{"formula": "Pt₃Te₂", "sg": "R32, No. 155", "xc": "WC", "average volume per atom [Å^3/atom]": 21.1}